DFT results

r2SCAN run on Sr2MgSb2 (Cmc21), (010) surface, 8.8 Å film finished: ionization potential = 3.2 eV
r2SCAN+D3(BJ) run on Sn3TeSe8 (R-3m, No. 166), sheet, thickness of 2 layers finished: ionization potential = 5.7 eV
HSE06 run on CaAuP(11-20) surface (P63/mmc, No. 194), 8.5 Å thick film finished: ionization potential = 4.4 eV
r2SCAN run on CuGa2AsSe2(010) surface (Cmc21, No. 36), 10.3 Å thick film finished: ionization potential = 5.0 eV
LDA run on Ge (germanium) (P42/mnm, No. 136), (110)-oriented surface, H-passivated thin film, t = 9.2 Å finished: ionization potential = 5.3 eV
HSEsol run on CdHgSSe(11-20) surface (P3m1, No. 156), 8.5 Å thick film finished: ionization potential = 6.3 eV
HISS run on Fr2SnI4(100) surface (I4/mmm, No. 139), 6.1 Å thick film finished: ionization potential = 5.3 eV
HISS+SOC run on TlHfS2F(100) surface (P21/m, No. 11), 15.0 Å thick film finished: ionization potential = 7.0 eV
r2SCAN run on Cu2HfS3 (C2/m), (110) surface, 7.2 Å film finished: ionization potential = 5.5 eV
PBEsol run on Rb2TlBr3(100) surface (Immm, No. 71), 9.5 Å thick film finished: ionization potential = 5.0 eV
LDA run on Li2HCl(11-20) surface (R-3m, No. 166), 11.6 Å thick film finished: ionization potential = 5.5 eV
HLE16 run on double perovskite Ca2NiWO6(010) surface, 11.0 Å thick film finished: ionization potential = 6.5 eV
HSE06 run on ordered In0.875Ga0.125Se, sheet (remark: doubtful) finished: ionization potential = 6.4 eV
sX-LDA run on Rb2LiAlF6(11-20) surface (P-3m1, No. 164), 11.7 Å thick film finished: ionization potential = 9.5 eV
PBEsol run on PbClBr(110) surface (Pnma, No. 62), 5.9 Å thick film finished: ionization potential = 6.6 eV
HISS+SOC run on TiGeTe4 (Cmc21), sheet, 2 layers finished: ionization potential = 4.9 eV
r2SCAN+D3(BJ) run on Sc2Se3 (scandium(III) selenide) (P-3m1, No. 164), sheet, thickness of 2 layers finished: ionization potential = 6.7 eV
r2SCAN+rVV10 run on high-pressure orthorhombic iron tetraphosphide(010) surface, 10.1 Å thick film finished: ionization potential = 4.6 eV
HSE12 run on Hf3TiTe8, sheet finished: ionization potential = 4.9 eV
PBEsol run on GaAlAsSb(11-20) surface (R3m, No. 160), 4.2 Å thick film finished: ionization potential = 5.2 eV
r2SCAN run on K2Ag2GeS4 (Fddd), (001) surface, 10.4 Å film finished: ionization potential = 5.1 eV
vdW-DF2 run on In2PbF4, sheet finished: ionization potential = 5.7 eV
r2SCAN run on ZnTe (zinc telluride) (Pmmn, No. 59), (100)-oriented surface, 8.6 Å thick film finished: ionization potential = 5.7 eV [measured: ZnTe (cubic): ionisation energy 5.76 eV (298 K, photoelectric threshold)]
TM run on Ga4AlP3As2(11-20) surface (R3m, No. 160), 5.9 Å thick film finished: ionization potential = 5.4 eV
WC run on Ca2CdSb2(010) surface (Pnma, No. 62), 9.2 Å thick film finished: ionization potential = 3.9 eV
r2SCAN run on GeAs2Te4 (R-3m, No. 166), sheet, thickness of 2 layers finished: ionization potential = 4.8 eV
LDA run on AlBN2 (P-4m2), (100) surface, 12.6 Å film finished: ionization potential = 5.9 eV
PBEsol run on YScCTe(11-20) surface (P63mc, No. 186), 5.5 Å thick film finished: ionization potential = 4.0 eV
PBEsol run on ordered GaAs0.5Sb0.5(100) surface (Pmn21, No. 31), 10.4 Å thick film finished: ionization potential = 4.7 eV
PBEsol run on ordered Cd0.6Zn0.4S, (100) film, roughly 8 Å in thickness, corresponding to a {110} face of the cubic parent finished: ionization potential = 6.0 eV
PBEsol run on BaHfP2 (R-3m), (11-20) surface, 3.9 Å film finished: ionization potential = 3.9 eV
r2SCAN+D3(BJ)-ATM run on YScN2(110) surface (I41/amd, No. 141), 13.3 Å thick film finished: ionization potential = 3.2 eV